[LDA] Y/Cl co-substituted rutile TiO2 (1 Ti-site Y and 1 O-site Cl per 16 f.u.), single-domain Cm phase, lowest-energy configuration sampled, clamped at its stress-free lattice, 0 K, parent rutile axes ordered a ≤ b (remark: the same calculation in r2SCAN+rVV10 missed its lab check; the rutile cell can't hold a distortion that may lower it; a very soft mode makes the permittivity uncertain along one axis; the cell is polar, so this may be a frozen ferroelectric's response; its symmetry isn't settled; undoped rutile TiO2 comes out much too soft): lower bound on the mean static permittivity = 120, lower bound on the static permittivity along a = 120, lower bound on the static permittivity along b = 120, static dielectric constant along c = 135